{"compound": "Lu2Pd2In", "space_group": "P4/mbm, tetragonal", "method": "DFT-r2SCAN", "elastic constant (C11) [GPa]": 145, "elastic constant (C12) [GPa]": 81.4, "elastic constant (C13) [GPa]": 82.2, "elastic constant (C33) [GPa]": 126, "elastic constant (C44) [GPa]": 47.2, "elastic constant (C66) [GPa]": 42.0}
{"compound": "TiW2Si6", "space_group": "C222", "method": "DFT-r2SCAN", "elastic constant (C44) [GPa]": 158, "elastic constant (C55) [GPa]": 156, "elastic constant (C66) [GPa]": 162}
{"compound": "Sc6SnGe2Te3", "space_group": "C2/m, monoclinic", "method": "DFT-r2SCAN", "elastic constant (C44) [GPa]": 61.4, "elastic constant (C55) [GPa]": 37.2, "elastic constant (C66) [GPa]": 32.6, "elastic constant (C15) [GPa]": 12.5, "elastic constant (C25) [GPa]": -5.5, "elastic constant (C35) [GPa]": -6.0}
{"compound": "Y4Pd3Al", "space_group": "Pmm2, orthorhombic", "method": "DFT-r2SCAN", "elastic constant (C11) [GPa]": 98.3, "elastic constant (C12) [GPa]": 69.9, "elastic constant (C13) [GPa]": 58.7, "elastic constant (C22) [GPa]": 110, "elastic constant (C23) [GPa]": 71.3, "elastic constant (C33) [GPa]": 121}
{"compound": "SeO2", "space_group": "P212121", "method": "r2SCAN+rVV10", "elastic constant (C11) [GPa]": 89.0, "elastic constant (C12) [GPa]": 0.1, "elastic constant (C13) [GPa]": 3.2, "elastic constant (C22) [GPa]": 33.5, "elastic constant (C23) [GPa]": 21.9, "elastic constant (C33) [GPa]": 70.1}
{"compound": "BP4S3Br3", "space_group": "P2_1/m, monoclinic", "method": "r2SCAN+rVV10", "elastic constant (C44) [GPa]": 7.9, "elastic constant (C55) [GPa]": 9.3, "elastic constant (C66) [GPa]": 7.5, "elastic constant (C15) [GPa]": 1.4, "elastic constant (C25) [GPa]": -1.6, "elastic constant (C35) [GPa]": -2.2}
{"compound": "Nb2InB", "space_group": "P6_3/mmc, hexagonal", "method": "DFT-r2SCAN", "elastic constant (C11) [GPa]": 267, "elastic constant (C12) [GPa]": 103, "elastic constant (C13) [GPa]": 93.4, "elastic constant (C33) [GPa]": 261, "elastic constant (C44) [GPa]": 108}
{"compound": "(C6H4O2)(C6I2F4)", "space_group": "P-1, triclinic", "method": "r2SCAN+rVV10", "elastic constant (C45) [GPa]": -2.1, "elastic constant (C46) [GPa]": 3.1, "elastic constant (C56) [GPa]": -2.7}